| Crystal | Space group | Method | Formation energy per atom [eV/atom] | lab value |
|---|---|---|---|---|
| Hf3Zn11 | Immm | r2SCAN meta-GGA | -0.21 | - |
| intermetallic W2PdPt8 | #12 | r2SCAN meta-GGA | -0.22 | - |
| Rb3AgTe2 | R-3c | r²SCAN+rVV10 | -0.93 | - |
| intermetallic Ni2ZrAl | #225 | r2SCAN meta-GGA | -0.61 | - |
| yttrium indium telluride (YInTe2) | #156 | r²SCAN+rVV10 | -1.04 | - |
| intermetallic VFe3 | #225 | r2SCAN meta-GGA | -0.10 | - |
| rubidium beryllium tin chloride (RbBeSnCl5) | #15 | r²SCAN+rVV10 | -1.64 | - |
| calcium hydroxide-II | - | r2SCAN meta-GGA | -2.00 | Ca(OH)2 (portlandite, P-3m1): formation enthalpy -235.8 kcal/mol (298 K) |
| francium lithium yttrium bromide (Fr2LiYBr6) | #225 | r²SCAN+rVV10 | -2.08 | - |
| thallium calcium iron chloride (TlCaFeCl5) | #15 | r²SCAN+U+rVV10 | -1.73 | - |
| cesium niobium selenide (Cs3NbSe4) | #62 | r²SCAN+rVV10 | -1.40 | - |
| hafnium iron phosphide (HfFe2P2) | #164 | r2SCAN meta-GGA | -0.73 | - |